Computed values

Sn$_{2}$Te$_{3}$ (R-3m) | r2SCAN+rVV10 | bulk modulus B 34 GPa
Zr$_{3}$TiN$_{4}$ (Cmmm) | r2SCAN meta-GGA | bulk modulus B 264 GPa
cubic perovskite thallium magnesium fluoride | r2SCAN+rVV10 | bulk modulus B 84 GPa
CuAsTe (C2/m) | r2SCAN+rVV10 | bulk modulus B 30 GPa
CdSnSb$_{2}$ (I-42d) | r2SCAN meta-GGA | bulk modulus B 43 GPa
TaTeS (P-3m1) | r2SCAN+D4 | bulk modulus B 37 GPa
neodymium hydroxychloride (P2$_{1}$/m) | r2SCAN meta-GGA | bulk modulus B 60 GPa
KMg$_{4}$(PO$_{4}$)$_{3}$ (P-1) | r2SCAN meta-GGA | bulk modulus B 95 GPa